First-principles data

At the GGA-PBE level, the (10-10) surface of Ce2ZrO6 (space group P-3m1) (6.6 Å film) shows an average nearest-neighbour interatomic distance of 2.117 Å, a film thickness measured between the outermost atomic centers of 5.509 Å and a shortest interatomic contact of 2.034 Å.
According to GGA-PBEsol, a (001) slab of lacunar spinel GaTa4Se8 (5.2 Å thick film) has an average nearest-neighbour interatomic distance of 2.519 Å, a film thickness measured between the outermost atomic centers of 3.424 Å and a shortest interatomic contact of 2.467 Å.